First-principles data

## Si dangling bond back-bonded to one Ge, one O and one Si near the interface of HfO$_{2}$/SiO$_{2}$ on Si$_{0.75}$Ge$_{0.25}$(001) pseudomorphically strained to Si, 0.6 Å into the Si0.75Ge0.25 from interface 1, the upper (001) face of Si0.75Ge0.25 against SiO2, total charge 0, reaction: Si-H + H2S → Si-SH + H2
r2SCAN+rVV10 results
remark: one path at one site in one model; an end point may not be fully relaxed; the reactants have a lower arrangement; not checked against measurements
ΔE$_{IS}$ relative to a lone neutral passivated DB and H$_{2}$S gas: -1.33 eV

## a Si dangling bond (backed by three O) near the interface of SiO2 on Si0.75Ge0.25(001) strained to Si, 3.6 Å into the amorphous SiO2 from interface 2, total charge 0, reaction: Si-H + H2S → Si-SH + H2
r²SCAN results
remark: one path at one site in one model; not checked against measurements
ΔE$_{IS}$ relative to a lone neutral passivated DB and H$_{2}$S gas: 0.08 eV
energy of the transition state with respect to a lone neutral passivated site and a free H$_{2}$S molecule: 1.78 eV